Computed values

Calculations on a Ti-for-Pt substitution (Ti_Pt) in fluorite-type PtAl2 (Fm-3m) (1-in-8 replacement) with TM yield an energy of substitution of 4.46 eV.